Simulation summary

| Compound | Space group | Functional | Result |
|---|---|---|---|
| monoclinic Sr4Dy4AgCu2AuTe6Se6 | Pm, no. 6 | Boltzmann equation in r2SCAN+rVV10 | share of the lattice thermal conductivity that is tunnelling between modes in r2SCAN with dispersion forces at 300 K 33 %; ratio of the best direction's lattice thermal conductivity to the worst's at 300 K by the Boltzmann equation in r2SCAN 2.49; lattice thermal conductivity in its worst direction at 300 K by the Boltzmann equation in r2SCAN 0.39 W/(m K); mean width of the phonons, as a share of their frequency, in r2SCAN with dispersion forces at 300 K 5.1 %; mean lattice thermal conductivity at 300 K by the Boltzmann equation in r2SCAN 0.64 W/(m K) |
| orthorhombic Ba11InSb2As7 | Iba2, no. 45 | Boltzmann equation in r2SCAN+rVV10 | share of the lattice thermal conductivity that is tunnelling between modes in r2SCAN with dispersion forces at 300 K 42 %; mean width of the phonons, as a share of their frequency, in r2SCAN with dispersion forces at 300 K 3.4 % |
| rhombohedral SnGe3Te4 | R3m, no. 160 | Boltzmann equation in r2SCAN+rVV10 | share of the lattice thermal conductivity that is tunnelling between modes in r2SCAN with dispersion forces at 300 K 8.00 %; ratio of the best direction's lattice thermal conductivity to the worst's at 300 K by the Boltzmann equation in r2SCAN 1.23; lattice thermal conductivity in its worst direction at 300 K by the Boltzmann equation in r2SCAN 2.03 W/(m K); mean width of the phonons, as a share of their frequency, in r2SCAN with dispersion forces at 300 K 2.1 %; mean lattice thermal conductivity at 300 K by the Boltzmann equation in r2SCAN 2.35 W/(m K) |
| Ca2CdBi2 | Pnma | Boltzmann equation in r2SCAN+rVV10 | share of the lattice thermal conductivity that is tunnelling between modes in r2SCAN with dispersion forces at 300 K 15 %; ratio of the best direction's lattice thermal conductivity to the worst's at 300 K by the Boltzmann equation in r2SCAN 1.59; lattice thermal conductivity in its worst direction at 300 K by the Boltzmann equation in r2SCAN 0.62 W/(m K); mean width of the phonons, as a share of their frequency, in r2SCAN with dispersion forces at 300 K 3.5 %; mean lattice thermal conductivity at 300 K by the Boltzmann equation in r2SCAN 0.80 W/(m K) |
| Rb3Ag2GaS4 | P21/c | Boltzmann equation in r2SCAN+rVV10 | share of the lattice thermal conductivity that is tunnelling between modes in r2SCAN with dispersion forces at 300 K 38 %; ratio of the best direction's lattice thermal conductivity to the worst's at 300 K by the Boltzmann equation in r2SCAN 1.20; lattice thermal conductivity in its worst direction at 300 K by the Boltzmann equation in r2SCAN 0.40 W/(m K); mean width of the phonons, as a share of their frequency, in r2SCAN with dispersion forces at 300 K 5.0 %; mean lattice thermal conductivity at 300 K by the Boltzmann equation in r2SCAN 0.44 W/(m K) |
| monoclinic Cs4Si4Te3Se7 | Cc, no. 9 | Boltzmann equation in r2SCAN+rVV10 | share of the lattice thermal conductivity that is tunnelling between modes in r2SCAN with dispersion forces at 300 K 54 %; ratio of the best direction's lattice thermal conductivity to the worst's at 300 K by the Boltzmann equation in r2SCAN 1.73; lattice thermal conductivity in its worst direction at 300 K by the Boltzmann equation in r2SCAN 0.17 W/(m K); mean width of the phonons, as a share of their frequency, in r2SCAN with dispersion forces at 300 K 4.3 %; mean lattice thermal conductivity at 300 K by the Boltzmann equation in r2SCAN 0.23 W/(m K) |
| orthorhombic Rb7NbBi2Sb2 | Pmn21, no. 31 | Boltzmann equation in r2SCAN+rVV10 | share of the lattice thermal conductivity that is tunnelling between modes in r2SCAN with dispersion forces at 300 K 36 %; ratio of the best direction's lattice thermal conductivity to the worst's at 300 K by the Boltzmann equation in r2SCAN 1.17; lattice thermal conductivity in its worst direction at 300 K by the Boltzmann equation in r2SCAN 0.26 W/(m K); mean width of the phonons, as a share of their frequency, in r2SCAN with dispersion forces at 300 K 4.1 %; mean lattice thermal conductivity at 300 K by the Boltzmann equation in r2SCAN 0.28 W/(m K) |
| orthorhombic Cs2Pt3Se4 | Fmmm, no. 69 | Boltzmann equation in r2SCAN+rVV10 | share of the lattice thermal conductivity that is tunnelling between modes in r2SCAN with dispersion forces at 300 K 4.00 %; ratio of the best direction's lattice thermal conductivity to the worst's at 300 K by the Boltzmann equation in r2SCAN 5.97; lattice thermal conductivity in its worst direction at 300 K by the Boltzmann equation in r2SCAN 0.48 W/(m K); mean width of the phonons, as a share of their frequency, in r2SCAN with dispersion forces at 300 K 1.1 %; mean lattice thermal conductivity at 300 K by the Boltzmann equation in r2SCAN 2.00 W/(m K) |